{"compound": "wurtzite GaN with Sc on 50% of the cation sites", "system": "(0001) film at 0% biaxial strain, one quasi-random Ga24Sc24N48 cell, uniform polarization reversal through the layered hexagonal structure", "method": "HSE06 on r2SCAN+rVV10 geometries", "remark": "not checked against measurements", "activation barrier for ferroelectric switching [meV per formula unit]": 183.2}
{"compound": "C2H6* on Al/Sc-terminated Al3Sc(111)", "method": "r2SCAN+rVV10//rev-vdW-DF2", "remark": "the same calculation in rev-vdW-DF2 missed its lab check on binding energies", "ΔG of adsorption at 200 °C and a pressure of 10 Pa, harmonic adsorbate model [eV]": 0.68, "ΔG of adsorption at 300 °C and a pressure of 10 Pa, harmonic adsorbate model [eV]": 0.88, "ΔG of adsorption at 400 °C and a pressure of 10 Pa, harmonic adsorbate model [eV]": 1.07}
{"compound": "monoclinic HfO2", "system": "Hf_i, charge +3, spin 1/2, about C1 symmetry, nucleus: O with 4 Hf at 2.02 to 2.23 Å, 2.02 Å from the atom with the most spin", "method": "HSE", "¹⁷O principal hyperfine coupling constant (smallest in magnitude) [MHz]": 2.56, "principal component of A(¹⁷O) with the second-largest magnitude [MHz]": 2.83, "¹⁷O principal hyperfine coupling constant (largest in magnitude) [MHz]": -9.01, "core-polarisation term of the isotropic ¹⁷O HFCC [MHz]": 2.23}
{"compound": "loss of one N atom from adsorbed NBN to the Rh(111) surface, leaving BN* and N*", "method": "harmonic transition-state theory on rev-vdW-DF2", "remark": "this method missed its lab check on barriers", "lg(k_fwd/s⁻¹) at 200 °C": 1.7, "lg(k_fwd/s⁻¹) at 300 °C": 3.6, "lg(k_fwd/s⁻¹) at 400 °C": 5.0, "base-10 logarithm of the per-site reverse rate constant in s⁻¹ at 300 °C and unit coverages": 1.4}
{"compound": "hydroxylated α-Al2O3(0001), with 15.3 bridging OH per nm²", "system": "band of the bend of OH bonded to two Al (mixed with the bend of OH bonded to two Al and Hf; the 2nd highest in wavenumber of 3 such; one mode per cell) at the reacting site after the step O-H* + Hf(OMe)4 → O-Hf(OMe)3* + MeOH, 1.4 nm² cell", "method": "r2SCAN+rVV10", "remark": "not checked against measurements; the product may have lower forms", "integrated IR absorption intensity per cell, polarised along the surface normal [km/mol]": 0.1}
{"compound": "the aqueous equilibrium [In(H2O)6]³⁺ + C2H3N4⁻ ⇌ [In(C2H4N4)(OH)(H2O)4]²⁺ + H2O", "system": "ligand, in any protonation state: 3-amino-1,2,4-triazole", "method": "ωB97M-V/SMD//B3LYP-D4 with 12 explicit outer waters", "remark": "this method missed its lab check; the method's mean absolute error on like measurements is 1.8 log units", "log stability constant (log₁₀ K) at 25 °C": 12.0, "standard Gibbs free energy of reaction at 25 °C [kJ/mol]": -68.4}
{"compound": "polar Pca2₁ HfO2 with cation-site fractions of 6.25% Al and 6.25% Ta", "system": "zero stress, one Hf28Al2Ta2O64 special quasirandom structure (SQS)", "method": "r2SCAN+rVV10", "O effective coordination number": 3.3, "mean bond length of oxygen atoms [Å]": 2.106}
{"compound": "amorphous silicon oxycarbide with 9% C and no H (modelled as Si42C10O64)", "system": "one Cl2 molecule, at one cell's bottleneck, in a ring of 10 Si, 1 C and 9 O atoms, centred 2.39 Å from the nearest atom of the undisturbed glass, closest contact Cl to O 2.62 Å, at the transition state", "method": "r2SCAN+rVV10", "remark": "the glass is a bond-switching model; for the intact gas, which may also react with the glass", "QTAIM charge of the molecule [e]": 0.03, "bond length of the molecule [Å]": 1.982, "largest shift in position of a host atom [Å]": 0.38, "energy cost of deforming the glass [eV]": 0.51}
{"compound": "N-Ga2Al dangling bond near the polar Al0.25Ga0.75N/Si3N4 interfaces", "system": "0.8 Å into the Al0.25Ga0.75N from interface 2, the N face, (000-1), of Al0.25Ga0.75N against Si3N4, total charge 0, reaction: N• + H2 → N-H + H", "method": "HISS", "remark": "one path at one site in one model; the released atom ends up bonded, not free; more than one step, with one saddle converged; not checked against measurements", "E_TS relative to neutral DB + H2(g) [eV]": 0.55}
{"compound": "model SiOCH: methylated a-SiO2, 2.8 Si-CH3 nm⁻², 1.4 OH nm⁻²", "system": "reaction OctPO3H2 → C8H18O3P* + H* (by O-H scission, opening one of the surface's Si-O bonds; OctPO3H2 = octylphosphonic acid), 2.90 nm² of surface per supercell", "method": "r2SCAN+rVV10", "remark": "not checked against measurements; one patch of a glass that a learned potential made; the slab may have a lower form", "energy change from isolated reactants to adsorbed products, surface annealed [eV]": -0.29}
{"compound": "wurtzite GaN with Gd on 41.7% of the cation sites", "system": "stress-free, one quasi-random Ga28Gd20N48 cell, single domain", "method": "r²SCAN", "remark": "not checked against measurements", "stress-form piezoelectric constant (e33) [C/m²]": 1.60, "stress-form piezoelectric constant (e31) [C/m²]": -0.58, "stress-form piezoelectric constant (e15) [C/m²]": -0.34, "e31,f [C/m²]": -1.49}
{"compound": "F solute at the CSL-matched Cu(111)‖Ru(0001) interface", "system": "one solute per 0.72 nm² of interface, lattice-matched at 13:12 surface cells with a 16.1° twist, mismatch strain of -2.7% and -2.7% taken up by Ru", "method": "GGA-PBEsol", "remark": "the same calculation in r2SCAN missed its lab check; an idealized interface, with no sites tried inside the Ru; the conductor would break within itself first", "free-surface minus interface segregation energy per solute atom (Rice-Wang, negative = embrittling), with the solute on the Cu fracture surface [eV]": -1.96}
{"compound": "one Sn atom on suspended graphene with a H-saturated double vacancy, each of its 4 edge atoms bearing one H", "method": "HSE06+rVV10 on r2SCAN+rVV10 geometries", "remark": "not checked against measurements", "E_b for penetration through the sheet, from the landing site [eV]": 2.90}
{"compound": "amorphous Na2Si2O5", "system": "reaction Si-O + H2O → Si-OH + H-O of one molecule with one Si-O bond, at one 1.56 Å bond picked as typical, with the attacked Si bonded to 4 O, and the leaving O to 1 Si and 3 Na at angles of 112°, 113° and 144° to the bond", "method": "transition-state theory on r2SCAN+rVV10", "remark": "not checked against measurements; a learned potential made the glass; other bonds change too; includes the molecule's move from another atom, where it may react more easily; the attacked bond doesn't fully break; no tunnelling or back reaction", "log10 of the frequency factor in s⁻¹ at 25 °C, zero-point term included": 14.1, "log10 of the frequency factor in s⁻¹ at 400 °C, zero-point term included": 13.4, "log10 of the frequency factor in s⁻¹ at 900 °C, zero-point term included": 13.2}
{"compound": "shorted capacitor of monoclinic (P21/c) ZrO2 (001) between Ti-ended TiN(111) electrodes", "system": "8 cation planes thick, clamped to the polar phase's lattice, twofold axis a along the polar phase's long axis, rock-salt TiN strained to fit the film, abrupt single-domain model", "method": "PBEsol on r2SCAN+rVV10 geometries", "remark": "not checked against measurements", "energy relative to the same capacitor with the film in the polar phase [meV per formula unit]": -16, "part of the energy relative to the polar capacitor that comes from the two interfaces and the field [J/m²]": 0.28}
{"compound": "bare Mo(110)", "system": "reaction Ru(tmm)(CO)3 → C7H5O3Ru* + H* (by C-H scission; Ru(tmm)(CO)3 = tricarbonyl(trimethylenemethane)ruthenium) at a full inhibitor layer of ethanol (bound by EtOH → C2H5O* + ½ H2; 5.9 per nm²), less one molecule per cell,, 1.54 nm² cell", "method": "r2SCAN+rVV10", "remark": "the inhibitors move aside, over an unknown barrier; the reference layer relaxed to a lower form", "Bader net atomic charge of the reacting C at the saddle point [e]": -0.56, "Bader net atomic charge of the reacting H at the saddle point [e]": -0.18}